low-density non-crystalline InGaZnO4 (mass density 5.24 g/cm³), Ga atom (neighbours O at 1.86, 1.88 and 1.88 Å; H at 1.57 Å; nearest metal Zn at 2.94 Å; 1.57 Å from the defect) at an O vacancy holding one H (charge -1; as H on metal; the missing O was bonded to 2 Ga and 2 Zn; nearest metals Ga at 1.8 Å, Zn at 2.5 Å, Ga at 2.9 Å, In at 3.3 Å and Zn at 3.5 Å)
functional: r2SCAN
remark: such values missed their lab check; a learned potential made the glass; it may ionize in a larger cell; metals trap two of the electrons, and in HSE06 such forms are almost never as stable as charge +1; includes a lasting rearrangement of the glass; the sign means little, as η is near 1
quadrupole coupling C_Q of ⁷¹Ga: -18.8 MHz
field-gradient asymmetry η: 0.91